Task: estimate the HSE06 result for the (100) face of In2Se5 [I4/m, No. 87] (film 7.3 angstroms in thickness) (remark: doubtful: it includes the strain energy of another functional's geometry).
Answer: γ_surf 0.1 J m⁻²

Task: estimate the HSE06 result for the (001) surface of CaMgAuAl [C2/m] (7.6 Å film) (remark: doubtful: it includes the strain energy of another functional's geometry).
Answer: γ_surf 0.9 J m⁻²

Task: estimate the OFR2 result for the (110) face of PtAuAgZn [P4mm, No. 99] (film 8.1 angstroms in thickness) (remark: doubtful: it includes the strain energy of another functional's geometry).
Answer: γ_surf 1.4 J m⁻²

Q: What does SevenNet-0 (machine-learned potential) give for the (11-20) face of Ti2SnO6 [P-31m, No. 162] (film 10.0 angstroms in thickness)?
A: The γ_surf is 0.9 J m⁻².

Q: What does r2SCAN give for the (110) surface of MoO2 [Fm-3m] (8.7 Å film) (remark: doubtful: two programs disagree under PBEsol)?
A: The γ_surf is 1.8 J m⁻².

Q: What does BLYP give for the (10-10) face of Cs2LiCrBr6 [P-3m1, No. 164] (film 12.9 angstroms in thickness) (remark: doubtful: it includes the strain energy of another functional's geometry)?
A: The γ_surf is 0.1 J m⁻².

Task: estimate the LDA result for the (001) face of Ti3MoC3 [Cmcm, No. 63] (film 10.7 angstroms in thickness) (remark: doubtful: it includes the strain energy of another functional's geometry).
Answer: γ_surf 2.2 J m⁻²

Task: estimate the LDA result for the (010) face of V5Ir [Cmmm, No. 65] (film 12.5 angstroms in thickness) (remark: doubtful: it includes the strain energy of another functional's geometry).
Answer: γ_surf 3.7 J m⁻²

Q: What does MACE-MPA-0 (machine-learned potential) give for the (100) surface of Ir3Co [Imm2] (5.4 Å film)?
A: The γ_surf is 2.8 J m⁻².

Q: What does rev-vdW-DF2 give for the (100) face of Zr2AgAl2 [P4/mbm, No. 127] (film 16.6 angstroms in thickness) (remark: doubtful: it includes the strain energy of another functional's geometry)?
A: The γ_surf is 2.0 J m⁻².

Q: What does LDA give for the (110) surface of Rh2CoAl [Fm-3m] (8.3 Å film) (remark: doubtful: it includes the strain energy of another functional's geometry)?
A: The γ_surf is 2.3 J m⁻².

Task: estimate the r2SCAN result for the (110) face of Ti2FeCoSb2 [I-42d, No. 122] (film 8.3 angstroms in thickness) (remark: doubtful: it includes the strain energy of another functional's geometry).
Answer: γ_surf 1.7 J m⁻²

Q: What does PBEsol give for the (001) face of VW5Mo6 [Immm, No. 71] (film 13.3 angstroms in thickness)?
A: The γ_surf is 3.3 J m⁻².

Q: What does HSE06 give for the (100) face of AgBiF4 [I41md, No. 109] (film 11.5 angstroms in thickness) (remark: doubtful: it includes the strain energy of another functional's geometry)?
A: The γ_surf is 0.2 J m⁻².

Task: estimate the r2SCAN result for the (010) surface of Ni3CuSn3 [Cm] (6.1 Å film).
Answer: γ_surf 1.1 J m⁻²

Task: estimate the r2SCAN result for the (110) face of cesium hexachloroosmate [Fm-3m, No. 225] (film 10.8 angstroms in thickness).
Answer: γ_surf 0.1 J m⁻²

Task: estimate the PET-OMAD-S (machine-learned potential) result for the (10-10) face of Ti3Nb3Ge2Si [P-62m, No. 189] (film 5.9 angstroms in thickness).
Answer: γ_surf 2.3 J m⁻²

Q: What does MS-PBEl give for the (001) face of LaIrGe [P213, No. 198] (film 12.9 angstroms in thickness) (remark: doubtful: it includes the strain energy of another functional's geometry)?
A: The γ_surf is 1.3 J m⁻².

Task: estimate the LDA result for the (110) face of MgYPt2 [Fm-3m, No. 225] (film 4.7 angstroms in thickness) (remark: doubtful: it includes the strain energy of another functional's geometry).
Answer: γ_surf 1.4 J m⁻²

Task: estimate the r2SCAN result for the (110) face of L21 ZrPd2In (film 9.2 angstroms in thickness).
Answer: γ_surf 1.4 J m⁻²

Task: estimate the EAM (force field) result for the (10-11) surface of hcp Ag [P63/mmc] (4.4 Å film).
Answer: γ_surf 0.7 J m⁻²
When Ag (Fm-3m) is measured, the mean surface energy is 1.14 J/m² (crystal-vapour).

Q: What does PET-MAD-S 1.6+D3(BJ) (machine-learned potential) give for the (11-20) face of FrKCl2 [R-3m, No. 166] (film 4.7 angstroms in thickness)?
A: The γ_surf is 0.2 J m⁻².

Q: What does HSE06 give for the (10-10) face of La6GaSb2 [P-62m, No. 189] (film 14.7 angstroms in thickness) (remark: doubtful: it includes the strain energy of another functional's geometry)?
A: The γ_surf is 0.7 J m⁻².

Task: estimate the r2SCAN result for the (010) surface of Y6C2NTe3 [C2/m] (5.6 Å film).
Answer: γ_surf 1.4 J m⁻²

Task: estimate the PBEsol result for the (110) face of Ga2GeS [I-42d, No. 122] (film 15.8 angstroms in thickness).
Answer: γ_surf 0.6 J m⁻²

Task: estimate the HSE06 result for the (010) face of Mg4La2PtPd [Amm2, No. 38] (film 4.3 angstroms in thickness) (remark: doubtful: it includes the strain energy of another functional's geometry).
Answer: γ_surf 0.9 J m⁻²

Q: What does PBEsol give for the (100) face of Mg5Sb [Cmmm, No. 65] (film 4.4 angstroms in thickness)?
A: The γ_surf is 0.7 J m⁻².

Q: What does HSE12s give for the (010) face of Co4Ni [Immm, No. 71] (film 5.2 angstroms in thickness) (remark: doubtful: it includes the strain energy of another functional's geometry)?
A: The γ_surf is 1.2 J m⁻².

Q: What does HSE06 give for the (001) face of Y2Pt [Pnma, No. 62] (film 13.1 angstroms in thickness) (remark: doubtful: it includes the strain energy of another functional's geometry)?
A: The γ_surf is 1.0 J m⁻².

Task: estimate the MACE-MPA-0 (machine-learned potential) result for the (11-20) face of SrLa2P [R3m, No. 160] (film 8.1 angstroms in thickness).
Answer: γ_surf 0.6 J m⁻²

Q: What does MS0 give for the (100) face of Ir8Ni3 [C2/m, No. 12] (film 8.1 angstroms in thickness) (remark: doubtful: it includes the strain energy of another functional's geometry)?
A: The γ_surf is 3.4 J m⁻².

Task: estimate the HSE06 result for the (100) surface of Ti2Si [I4/mcm] (6.1 Å film) (remark: doubtful: it includes the strain energy of another functional's geometry).
Answer: γ_surf 2.9 J m⁻²